Within RPBE//rev-vdW-DF2, the reaction CoH(PF3)4(g) + (CH3)3CNH2(g) → Co(s) + 4 PF3(g) + 1/4 C2H4(g) + HCN(g) + 5/2 CH4(g) (remark: this method missed its lab check, putting depositions too far uphill) is found to have a reaction energy (electronic) of 1.91 eV, a reaction free energy at 200 °C with each gas at 1 bar of -2.84 eV, a reaction free energy at 300 °C with each gas at 1 bar of -3.73 eV and a reaction free energy at 400 °C with each gas at 1 bar of -4.60 eV. the reaction 2 WOCl4(g) + 3 SiH4(g) → W(s) + WO2Cl2(g) + 3 SiCl2(g) + 6 H2(g) was studied in r2SCAN+rVV10//rev-vdW-DF2 (remark: this method missed its lab check, putting depositions too far uphill), where its reaction energy (electronic) equals 2.12 eV, its reaction free energy at 200 °C with each gas at 1 bar equals -1.43 eV, its reaction free energy at 300 °C with each gas at 1 bar equals -2.10 eV and its reaction free energy at 400 °C with each gas at 1 bar equals -2.77 eV. TiCl4(g) + 2 Si3H8(g) → TiSi2(s) + 2 SiCl2(g) + 4 H2(g) + 2 SiH4(g) was studied in RPBE//rev-vdW-DF2 (remark: this method missed its lab check, putting depositions too far uphill), where its reaction energy (electronic) equals 2.53 eV, its reaction free energy at 200 °C with each gas at 1 bar equals -0.34 eV, its reaction free energy at 300 °C with each gas at 1 bar equals -0.87 eV and its reaction free energy at 400 °C with each gas at 1 bar equals -1.40 eV. Within optB88-vdW//rev-vdW-DF2, the reaction 5 Ti(CH3CH(CH3)O)4(g) + 3 SiH3CH3(g) → Ti5Si3(s) + 20 CH3C(CH3)O(g) + 3/2 C2H4(g) + 16 H2(g) (remark: this method missed its lab check, putting depositions too far uphill) is found to have a reaction energy (electronic) of 33.69 eV, a reaction free energy at 200 °C with each gas at 1 bar of 8.72 eV, a reaction free energy at 300 °C with each gas at 1 bar of 4.35 eV and a reaction free energy at 400 °C with each gas at 1 bar of -0.04 eV. Within r2SCAN+rVV10//rev-vdW-DF2, the reaction 1/2 [CoCl2]2(g) + 5/2 SiH4(g) → CoSi2(s) + 1/2 SiCl4(g) + 5 H2(g) (remark: this method missed its lab check, putting depositions too far uphill) is found to have a reaction energy (electronic) of -3.48 eV, a reaction free energy at 200 °C with each gas at 1 bar of -4.54 eV, a reaction free energy at 300 °C with each gas at 1 bar of -4.73 eV and a reaction free energy at 400 °C with each gas at 1 bar of -4.94 eV. the reaction Cu(P(CH3)3)(acac)(g) + 11/2 O3(g) → Cu(s) + CH3C(O)CHO(g) + P(CH3)3(g) + 2 CO2(g) + 11/2 O2(g) + 3/2 H2O(g) (acac: acetylacetonate) was studied in rev-vdW-DF2 (remark: this method missed its lab check, putting depositions too far uphill), where its reaction energy (electronic) equals -17.25 eV, its reaction free energy at 200 °C with each gas at 1 bar equals -20.43 eV, its reaction free energy at 300 °C with each gas at 1 bar equals -21.09 eV and its reaction free energy at 400 °C with each gas at 1 bar equals -21.73 eV. the reaction Ti(C6H6)2(g) + SiH3N(CH3)2(g) → TiSi(s) + 2 C6H6(g) + CH3NCH2(g) + 2 H2(g) was studied in optB88-vdW//rev-vdW-DF2 (remark: this method missed its lab check, putting depositions too far uphill), where its reaction energy (electronic) equals -0.08 eV, its reaction free energy at 200 °C with each gas at 1 bar equals -2.06 eV, its reaction free energy at 300 °C with each gas at 1 bar equals -2.43 eV and its reaction free energy at 400 °C with each gas at 1 bar equals -2.80 eV. the reaction Pt(CH3)2(cod)(g) + 20 N2O(g) → Pt(s) + 10 CO2(g) + 9 H2(g) + 20 N2(g) (cod: 1,5-cyclooctadiene) was studied in RPBE//rev-vdW-DF2 (remark: this method missed its lab check, putting depositions too far uphill), where its reaction energy (electronic) equals -46.17 eV, its reaction free energy at 200 °C with each gas at 1 bar equals -60.58 eV, its reaction free energy at 300 °C with each gas at 1 bar equals -63.05 eV and its reaction free energy at 400 °C with each gas at 1 bar equals -65.59 eV. Within r2SCAN+rVV10//rev-vdW-DF2, the reaction Ni(CH2CHCH2)Cp(g) + 2 chd(g) → Ni(s) + 10/3 C6H6(g) + 3 H2(g) (chd: 1,3-cyclohexadiene) (remark: this method missed its lab check, putting depositions too far uphill) is found to have a reaction energy (electronic) of -1.47 eV, a reaction free energy at 200 °C with each gas at 1 bar of -3.75 eV, a reaction free energy at 300 °C with each gas at 1 bar of -4.11 eV and a reaction free energy at 400 °C with each gas at 1 bar of -4.47 eV.